Computed values

| formula | case | theory | remark | result |
|---|---|---|---|---|
| HfCl4 adsorbed on hydroxylated monoclinic HfO2(001), with 7.6 bridging OH per nm² | coverage 0.95 per nm², intact | RPA@PBEsol//r2SCAN+rVV10 | not checked against measurements; partly dissociated, with a bond stretched by over 18% | Ead (negative values indicate attraction to the surface) -2.65 eV |
| H2 on hydroxylated α-Al2O3(0001) with 15.3 bridging OH per nm² | coverage 0.73 per nm², intact | HSE06-D3//r2SCAN+rVV10 | not checked against measurements | Ead (negative values indicate attraction to the surface) -0.10 eV |
| SiH3(NMe2) adsorbed on AlN(0001), with NH2 on three in four of the top Al atoms and NH3 on the rest | coverage 1.00 per nm², intact | r2SCAN+rVV10 | not checked against measurements; the slab has an unscreened polarization field | Ead (negative values indicate attraction to the surface) -0.52 eV |
| RuO4 adsorbed on OH-terminated amorphous SiO2 (4.1 OH nm⁻²) | coverage 0.69 per nm², intact | RPBE-D3//r2SCAN+rVV10 | the same calculation in r2SCAN+rVV10 missed its lab check; one small patch, and a learned potential made the glass; the surface is metastable, as it has a lower form | Ead (negative values indicate attraction to the surface) -0.63 eV |
| Zr(NEtMe)4 adsorbed on amorphous InGaZnO4 with 6.9 OH per nm² | coverage 0.43 per nm², intact | ωB97M-V//r2SCAN+rVV10 | not checked against measurements; one small patch, and a learned potential made the glass; the surface is metastable, as it has a lower form; at best metastable, as a reacted form is lower in r2SCAN+rVV10 | Ead (negative values indicate attraction to the surface) -2.39 eV |
| C2H6 adsorbate on a clean Cu2O(111) substrate | coverage 0.81 per nm², intact | RPBE-D3//r2SCAN+rVV10 | - | Ead (negative values indicate attraction to the surface) -0.49 eV |
| NO on clean W(110) | coverage 0.88 per nm², intact | RPBE | the same calculation in r2SCAN+rVV10 missed its lab check; at best metastable, as a reacted form is lower in r2SCAN+rVV10 | Ead (negative values indicate attraction to the surface) -3.07 eV |
| CO on a β-Si3N4(0001) substrate with OH and NH areal densities of 6.0 and 6.0 nm⁻², respectively | coverage 0.67 per nm², intact | RPBE-D3//r2SCAN+rVV10 | not checked against measurements; the surface is metastable, as it has a lower form | Ead (negative values indicate attraction to the surface) -0.17 eV |
| Br2 adspecies on the Si termination of tetragonal MoSi2(112) | - | r2SCAN+rVV10//rev-vdW-DF2 | the same calculation in rev-vdW-DF2 missed its lab check | adsorption energy, with more negative values meaning stronger binding -1.57 eV; formation energy referenced to gas-phase HBr and H2 -0.52 eV |
| SiMe3(OH) adsorbed on Si(100)-(2×1), with one Cl on each dimer atom | coverage 0.85 per nm², intact | r2SCAN+rVV10 | not checked against measurements | Ead (negative values indicate attraction to the surface) -0.33 eV |
| HCl/Ti5Si3(0001) with mixed Si/Ti termination | - | optB88-vdW//rev-vdW-DF2 | the same calculation in rev-vdW-DF2 missed its lab check; the program warned about an electronic state | adsorption energy, with more negative values meaning stronger binding -0.49 eV |
| RuCp2 adsorbed on Al-terminated RuAl(100) precovered with 14.9 Al per nm² | 1.61 nm² cell | RPBE//rev-vdW-DF2 | the same calculation in rev-vdW-DF2 missed its lab check on clean surfaces; the layer is metastable | adsorption energy, with more negative values meaning stronger binding 0.43 eV |
| HBr on Ru(0001)-(1×1)-H with H in fcc hollow sites | coverage 0.99 per nm², intact | r2SCAN+rVV10 | not checked against measurements | Ead (negative values indicate attraction to the surface) -0.21 eV |
| AlCl3* on β-Ga2O3(010) fluorinated with 2.9 on-top and 8.7 bridging F per nm² | coverage 0.73 per nm², intact | RPA@PBEsol//r2SCAN+rVV10 | not checked against measurements; counts from the monomer, though the vapour can be largely dimers; the surface is metastable, as it has a lower form | Ead (negative values indicate attraction to the surface) -2.21 eV |
| SiI4(ads) on TaSi2(10-12) with Si termination | - | rev-vdW-DF2 | this method missed its lab check; some starts fell apart, so it may be short-lived | adsorption energy, with more negative values meaning stronger binding -0.82 eV; E_form (ref. HI(g), SiH4(g), H2(g)) -3.48 eV |
| O2 on bare hex-La2O3(0001) | coverage 0.83 per nm², intact | HSE06-D3//r2SCAN+rVV10 | not checked against measurements | Ead (negative values indicate attraction to the surface) -0.14 eV |
| HCOOH adsorbed on bare Cu(111) | coverage 1.14 per nm², intact | r2SCAN+rVV10 | this method missed its lab check | Ead (negative values indicate attraction to the surface) -0.60 eV |
| O3 adsorbed on a free sheet of graphene | coverage 0.77 per nm², intact | rev-vdW-DF2//r2SCAN+rVV10 | - | Ead (negative values indicate attraction to the surface) -0.39 eV |
| Ti(OiPr)4 adsorbed on hydroxylated anatase TiO2(001), with 4.7 terminal OH per nm² | coverage 0.39 per nm², intact | rev-vdW-DF2//r2SCAN+rVV10 | not checked against measurements; the real surface's reconstruction is left out | Ead (negative values indicate attraction to the surface) -1.33 eV |
| H2O adsorbed on bare zinc-blende ZnS(110) | coverage 0.82 per nm², intact | HSE06-D3//r2SCAN+rVV10 | the same calculation in r2SCAN+rVV10 missed its lab check | Ead (negative values indicate attraction to the surface) -0.92 eV |
| RhCl(PF3)2 adsorbed on Rh(111) already carrying 12.7 H adatoms per square nanometre | 1.57 nm² cell | optB88-vdW//rev-vdW-DF2 | the same calculation in rev-vdW-DF2 missed its lab check on clean surfaces | adsorption energy, with more negative values meaning stronger binding -3.04 eV |
| cyclo-[CH(SiCl3)CHCHCHCH] on Si-terminated Mo3Si(110) | - | rev-vdW-DF2 | this method missed its lab check | adsorption energy, with more negative values meaning stronger binding -0.83 eV; formation energy relative to HCl(g), SiH4(g), CH4(g) and H2(g) 2.61 eV |
| Ir(111) with adsorbed AlCl | - | rev-vdW-DF2 | this method missed its lab check | adsorption energy, with more negative values meaning stronger binding -3.56 eV; formation energy w.r.t. Al(s) + HCl(g) + H2(g) -3.18 eV |
| BCl3 precursor or reactant on an unpassivated monoclinic ZrO2(-111) surface | coverage 0.75 per nm², intact | r2SCAN+rVV10 | not checked against measurements | Ead (negative values indicate attraction to the surface) -2.87 eV |
| AlCl3* on bixbyite In2O3(111) fluorinated to 10.1 F per nm² | coverage 0.56 per nm², intact | rev-vdW-DF2//r2SCAN+rVV10 | not checked against measurements; one of several forms of this termination; counts from the monomer, though the vapour can be largely dimers; a bond of the surface opens | Ead (negative values indicate attraction to the surface) -2.45 eV |
| SiH3(NMe2) adsorbed on a free monolayer of MoS2 | coverage 0.72 per nm², intact | r2SCAN+rVV10 | not checked against measurements | Ead (negative values indicate attraction to the surface) -0.45 eV |
| SiMe2(NMe2)2 adsorbed on Si0.5Ge0.5(100)-(2×1), with one H on each dimer atom | coverage 0.82 per nm², intact | r2SCAN+rVV10 | not checked against measurements; one random arrangement of the alloy | Ead (negative values indicate attraction to the surface) -0.54 eV |
| MoOBr3 adsorbed on Mo(110) already carrying 8.0 O adatoms per square nanometre | 1.12 nm² cell | r2SCAN+rVV10//rev-vdW-DF2 | the same calculation in rev-vdW-DF2 missed its lab check on clean surfaces; the layer rearranges into a higher form than its reference, and a lower one may exist | adsorption energy, with more negative values meaning stronger binding -4.53 eV; ΔΔE_ads vs. clean surface (positive = weaker binding) 1.89 eV |
| SiH3Cl(ads) on TiSi(210) (Si-term., b < c < a) | - | rev-vdW-DF2 | this method missed its lab check | adsorption energy, with more negative values meaning stronger binding -1.45 eV; E_form (ref. SiH4(g), HCl(g), H2(g)) -2.21 eV |
| Hacac adsorbed on Sc/Si-terminated ScSi(010) (axes c < a < b) | Hacac: acetylacetone (enol) | optB88-vdW//rev-vdW-DF2 | the same calculation in rev-vdW-DF2 missed its lab check; the program warned about an electronic state | adsorption energy, with more negative values meaning stronger binding -2.95 eV; E_form (ref. CH4(g), H2O(g), H2(g)) 2.28 eV |
| CH3CHO adsorbed on Al/Rh-terminated RhAl(110) | - | rev-vdW-DF2 | this method missed its lab check | adsorption energy, with more negative values meaning stronger binding -1.04 eV; E_form (ref. CH4(g), H2O(g), H2(g)) 1.51 eV |
| 2,2,6,6-tetramethyl-3,5-heptanedione (enol) adsorbed on TiN(111), with a full layer of O in the places of the next N | coverage 0.68 per nm², intact | vdW-DF2 | not checked against measurements; an idealized termination; a bond of the surface opens | Ead (negative values indicate attraction to the surface) -1.84 eV |